[RPBE on rescaled r2SCAN geometries] TiN (No. 225), freestanding 0.75-nm-diameter nanowire oriented along the [110] direction, 14-atom Ti7N7 repeat unit: density of states at the Fermi level = 0.400 states/(eV atom)
[r2SCAN] RhAl (No. 221), unsupported (110) film with a thickness of 0.63 nm, made, slab of 3 atomic layers, ordered N adlayer (8 atoms/nm²) on the top surface (remark: magnetic here, unlike the bulk, perhaps spuriously; functionals differ widely on its moments; the adsorbed layer is unstable against desorbing as molecules): density of states at the Fermi level (per atom of the conductor) = 0.493 states/(eV atom)